Computed values

formula & space group & functional & calculated onset above band gap [eV] & onset of direct absorption at 10 per μm [eV] & direct absorption at 589 nm [per μm] & efficiency of an ideal solar cell 0.5 μm thick by direct absorption [%] \\
\hline
Ag2CdSiTe3S & Cm, no. 8 & r2SCAN+rVV10 shifted to the HSE06 gap & 0.26 & 2.47 & 6.4 & 26.1 \\